hexagonal PdTe
functional: isotropic Eliashberg theory in r2SCAN
superconducting critical temperature T_c (isotropic Migdal–Eliashberg, r2SCAN): 4.0 K
measured: superconducting temperature = 3.85 K (NiAs type, depends on preparation and exact stoichiometry)